Formula & Space group & Case & Theory & Remark & Result \\
\hline
adsorbate-free Al (111) facet & - & surface Al atom (bonded to 9 Al, and to Si of the adsorbate; 0.2 Å above the adsorbate-free surface's top heavy atom) beside the adsorbed product of the step SiH4 → SiH3* + H*, surface coverage 0.91 nm⁻² & r2SCAN on r2SCAN+rVV10 geometries & the product may have lower forms & ground-state QTAIM charge of Al 0.58 e; Bader atomic charge q(Al) in the core-hole final state, hole charge counted -1.09 e \\
AlAs & - & Be(Al)–Si(Al), charge state 0 & DFT-r2SCAN & - & mean Bader charge on 2 Al atoms at 5.2 Å from the defect centre 1.99 e; atoms-in-molecules (AIM) charge of one aluminum atom 5.9 Å from the defect's center 1.98 e; atoms-in-molecules (AIM) charge of one aluminum atom 6.0 Å from the defect's center 1.98 e \\
Ni2Si & Pnma & Al migration by the interstitial mechanism, axes b < a < c & DFT-r2SCAN & - & Bader charge on Al in the most stable configuration 2.10 e; magnetic moment of Al in the lowest-energy state 0 Bohr magnetons; ΔV_rel (ground state) 19.9 Å³; nearest aluminum-nickel separation in the lowest-energy state 2.34 angstrom; nearest aluminum-silicon separation in the lowest-energy state 2.61 angstrom \\
clean (110) surface of NiAl & - & surface Al atom (bonded to 6 Ni and 3 Al, and to Cl of the adsorbate; 0.1 Å above the adsorbate-free surface's top heavy atom) beside intact adsorbed WOCl4, surface coverage 1.08 nm⁻² & r2SCAN on r2SCAN+rVV10 geometries & partly dissociated, with a bond stretched by over 18% & ground-state QTAIM charge of Al 1.73 e; Bader atomic charge q(Al) in the core-hole final state, hole charge counted 0.29 e \\
4H-SiC & P63mc & Al on Si's site next to F on C's site, 4H polytype, charge +2, on the C site with 4 Si at 1.89 Å and the Si site with 4 C at 1.89 to 1.90 Å, atom: Al with 3 C at 1.92 to 1.93 Å and 1 F at 2.02 Å, part of the defect & DFT-r2SCAN & - & Al Bader charge q (ground state) 2.31 e \\